Calculated properties

alpha-Al2O3 in R-3c, Cr on Al's site, charge +2, spin 1/2, about C1 symmetry, nucleus: Al with 6 O at 1.84 to 1.95 Å, 3.3 Å from the atom with the most spin; HSE06 (remark: the isotropic part lacks core polarization); principal ²⁷Al hyperfine value (smallest in size) 6.58 MHz; principal ²⁷Al hyperfine value (middle in size) 6.80 MHz; principal ²⁷Al hyperfine value (largest in size) 10.4 MHz
monoclinic HfO₂, complex formed by a scandium atom occupying a hafnium lattice site and an oxygen vacancy, O site, CN = 4 (Hf), d_avg = 2.20 Å, M = 0 μB (q = -1), 1 μB (q = -2); r2SCAN (remark: the pair isn't bound at some charges; one charge would lose its carrier to a band; the host also self-traps holes; such energies were too low in their lab check); vertical emission energy if radiative (hole capture at charge -2) 4.02 eV
OH-terminated α-cristobalite SiO₂(101) bearing 4.9 single Si–OH groups per square nanometer, O atom (in C10H10O3Y; bonded to 2 O) of the adsorbed product of the step O-Y(C5H5)2* + O3 → O-Y(C5H5)(C5H5O3)* (earlier: YCp3 binds at O-H and loses Cp as CpH), adsorbed at an areal density of 0.61/nm²; r2SCAN on r2SCAN+rVV10 geometries (remark: the product may have lower forms; less sure, as electrons probably drifted into a level that the hole pulls down); Bader charge of O (with the core hole, counting its charge) 0.01 e; adsorbate's gain of Bader electrons with the core hole (which overstates the charge transfer) 0.08